DFT results

r2SCAN on r2SCAN+rVV10 geometries predicts that a surface Rh atom (bonded to 9 Rh, and to Br of the adsorbate; level with the adsorbate-free surface's top heavy atom; one of 3 alike) beside reacted HBr (split into Br (on Rh) and H (on Rh)) on bare Rh(111) slab (adsorbate coverage of 1.01 per nm²) (remark: other products may be lower) has an initial-state Bader charge of Rh (no core hole) of 0.03 e and a Bader charge on Rh in the core-hole state, including the charge of the hole of -0.09 e.